{"compound": "Sn2WTaS8", "space_group": "P3m1", "method": "rVV10", "formation energy [eV per atom]": -0.5}
{"compound": "RbKLiP", "space_group": "P63mc", "method": "PET-OMat-S (machine-learned potential)", "remark": "doubtful: it relaxed to a cell whose proportions differ from the given one's by over 8%", "formation energy [eV per atom]": -0.3}